Computed values

formula & system & theory & remark & result \\
\hline
amorphous In-Zn oxide (In:Zn = 2:1) & hydroxyl's O at interstitial H (charge +1) & LAK on r²SCAN geometries & such values missed their lab check; a learned potential made the glass; some sites aren't minima in HSE06; some sites include a lasting rearrangement of the glass & mean abs(C_Q) of ¹⁷O over 32 sites 5.47 MHz; unsigned ¹⁷O QCC (C_Q), min. over 32 sites 3.28 MHz; highest absolute value of C_Q(¹⁷O) across 32 sites 7.60 MHz; 1σ spread in the magnitude of C_Q(¹⁷O) across 32 sites 0.97 MHz; mean abs(C_Q) of ¹⁷O over 5 sites coordinated by 2 In 5.25 MHz; ¹⁷O NMR quadrupolar coupling magnitude abs(C_Q), averaged over the 10 sites with 2 O–In and 1 O–Zn bonds each 5.16 MHz \\
amorphous InGaZnO_x (In/Ga/Zn molar ratio 1/1/2) & O atom (of those within 4 Å) whose 1s level changes most at an O vacancy holding one H (charge -1; with two electrons trapped on metals) & r²SCAN & such values missed their lab check; a learned potential made the glass; most sites may ionize in a larger cell; some sites include a lasting rearrangement of the glass; most sites are probably less stable than at charge +1 & mean abs(C_Q) of ¹⁷O over 29 sites 3.54 MHz; unsigned ¹⁷O QCC (C_Q), min. over 29 sites 1.13 MHz; highest absolute value of C_Q(¹⁷O) across 29 sites 5.41 MHz; 1σ spread in the magnitude of C_Q(¹⁷O) across 29 sites 1.24 MHz; ¹⁷O NMR quadrupolar coupling magnitude abs(C_Q), averaged over the 3 sites with 1 O–Ga and 2 O–Zn bonds each 3.92 MHz; ¹⁷O NMR quadrupolar coupling magnitude abs(C_Q), averaged over the 3 sites with 1 O–Ga and 3 O–Zn bonds each 2.76 MHz \\
amorphous InGaZnO_x (In/Ga/Zn molar ratio 3/1/2) & hydroxyl's O at interstitial H (charge -1; with two electrons trapped on metals) & LAK on r²SCAN geometries & such values missed their lab check; a learned potential made the glass; most sites may ionize in a larger cell; some sites aren't minima in HSE06; some sites include a lasting rearrangement of the glass; most sites are probably less stable than at charge +1 & mean abs(C_Q) of ¹⁷O over 28 sites 5.91 MHz; unsigned ¹⁷O QCC (C_Q), min. over 28 sites 3.32 MHz; highest absolute value of C_Q(¹⁷O) across 28 sites 7.52 MHz; 1σ spread in the magnitude of C_Q(¹⁷O) across 28 sites 0.90 MHz; ¹⁷O NMR quadrupolar coupling magnitude abs(C_Q), averaged over the 8 sites with 2 O–In and 1 O–Zn bonds each 6.07 MHz; ¹⁷O NMR quadrupolar coupling magnitude abs(C_Q), averaged over the 5 sites with 1 O–In and 1 O–Ga bonds each 6.77 MHz \\
amorphous InGaZnO_x (In/Ga/Zn molar ratio 5/1/3) & hydroxyl's O at interstitial H (charge +1) & HSE06 on r²SCAN geometries & such values missed their lab check; a learned potential made the glass; some sites aren't minima in HSE06; some sites include a lasting rearrangement of the glass & mean abs(C_Q) of ¹⁷O over 25 sites 4.93 MHz; unsigned ¹⁷O QCC (C_Q), min. over 25 sites 3.62 MHz; highest absolute value of C_Q(¹⁷O) across 25 sites 7.22 MHz; 1σ spread in the magnitude of C_Q(¹⁷O) across 25 sites 1.04 MHz; ¹⁷O NMR quadrupolar coupling magnitude abs(C_Q), averaged over the 8 sites with 2 O–In and 1 O–Zn bonds each 5.22 MHz; mean abs(C_Q) of ¹⁷O over 7 sites coordinated by 3 In 4.66 MHz \\
amorphous InGaZnO_x (In/Ga/Zn molar ratio 2/3/1) & O atom (of those within 4 Å) whose 1s level changes most at an O vacancy (charge +2) & r²SCAN & such values missed their lab check; a learned potential made the glass; some sites include a lasting rearrangement of the glass & ¹⁷O NMR quadrupolar coupling magnitude abs(C_Q), averaged over the 7 sites with 1 O–In and 2 O–Ga bonds each 4.91 MHz; ¹⁷O NQCC magnitude abs(C_Q), averaged over the 4 sites where it is bonded to 1 In, 2 Ga and 1 Zn 2.65 MHz \\
amorphous InGaZnO_x (In/Ga/Zn molar ratio 2/1/1) & O atom (of those within 4 Å) whose 1s level changes most at an O vacancy (charge +2) & r²SCAN & such values missed their lab check; a learned potential made the glass; some sites aren't minima in HSE06; some sites include a lasting rearrangement of the glass & ¹⁷O NMR quadrupolar coupling magnitude abs(C_Q), averaged over the 3 sites with 3 O–In and 1 O–Ga bonds each 3.58 MHz; ¹⁷O NQCC magnitude abs(C_Q), averaged over the 6 sites where it is bonded to 1 In, 1 Ga and 1 Zn 4.37 MHz \\
amorphous InGaZnO_x (In/Ga/Zn molar ratio 1/4/1) & O atom (of those within 4 Å) whose 1s level changes most at an O vacancy holding one H (charge -1; with two electrons trapped on metals) & LAK on r²SCAN geometries & such values missed their lab check; a learned potential made the glass; some sites may ionize in a larger cell; some sites include a lasting rearrangement of the glass; most sites are probably less stable than at charge +1 & ¹⁷O NMR quadrupolar coupling magnitude abs(C_Q), averaged over the 6 sites with 1 O–In and 2 O–Ga bonds each 4.23 MHz \\
amorphous InGaZnO_x (In/Ga/Zn molar ratio 1/3/2) & O atom (of those within 4 Å) whose 1s level changes most at an O vacancy holding one H (charge +1) & HSE06 on r²SCAN geometries & such values missed their lab check; a learned potential made the glass; some sites include a lasting rearrangement of the glass & mean abs(C_Q) of ¹⁷O over 24 sites 4.30 MHz; unsigned ¹⁷O QCC (C_Q), min. over 24 sites 1.38 MHz; highest absolute value of C_Q(¹⁷O) across 24 sites 6.61 MHz; 1σ spread in the magnitude of C_Q(¹⁷O) across 24 sites 1.51 MHz; ¹⁷O NMR quadrupolar coupling magnitude abs(C_Q), averaged over the 6 sites with 2 O–Ga and 1 O–Zn bonds each 5.28 MHz \\
amorphous In-Zn oxide (In:Zn = 1:1) & hydroxyl's O at interstitial H (charge -1; with two electrons trapped on metals) & HSE06 on r²SCAN geometries & such values missed their lab check; a learned potential made the glass; most sites may ionize in a larger cell; some sites aren't minima in HSE06; most sites include a lasting rearrangement of the glass; most sites are probably less stable than at charge +1 & mean abs(C_Q) of ¹⁷O over 7 sites coordinated by 3 In 5.35 MHz; ¹⁷O NMR quadrupolar coupling magnitude abs(C_Q), averaged over the 3 sites with 1 O–In and 2 O–Zn bonds each 5.55 MHz; mean abs(C_Q) of ¹⁷O over 4 sites coordinated by 3 Zn 5.01 MHz \\
a-In-Zn-O (cation ratio In:Zn = 5:1) & O atom (of those within 4 Å) whose 1s level changes most at interstitial H (charge -1) & LAK on r²SCAN geometries & such values missed their lab check; a learned potential made the glass; some sites aren't minima in HSE06; some sites include a lasting rearrangement of the glass; most sites probably have a lower form & mean abs(C_Q) of ¹⁷O over 30 sites 3.13 MHz; unsigned ¹⁷O QCC (C_Q), min. over 30 sites 1.46 MHz; highest absolute value of C_Q(¹⁷O) across 30 sites 5.48 MHz; 1σ spread in the magnitude of C_Q(¹⁷O) across 30 sites 1.19 MHz; mean abs(C_Q) of ¹⁷O over 11 sites coordinated by 3 In 3.98 MHz; ¹⁷O NMR quadrupolar coupling magnitude abs(C_Q), averaged over the 9 sites with 3 O–In and 1 O–Zn bonds each 2.48 MHz \\